adsorbate-free W (110) facet, surface W atom (bonded to 10 W, and to C of the adsorbate; level with the adsorbate-free surface's top heavy atom; one of 2 alike) beside reacted GaMe3 (split into CH3Ga (on W) and 2 × CH3 (on W)), surface coverage 0.88 nm⁻² / r2SCAN on r2SCAN+rVV10 geometries (remark: other products may be lower) / Bader charge of W (ground state): 0.21 e / Bader charge of W (with the core hole, counting its charge): -0.38 e